Calculated properties

- Ni₂Cu₅Sn₄Sb₄ [P3̄m1], (112̄0) surface, slab: large: r2SCAN S adsorption energy (r2SCAN) -1.17 eV
- Cu3Ga [I4/mmm], (100) surface, slab: large: r2SCAN S adsorption energy (r2SCAN) -1.84 eV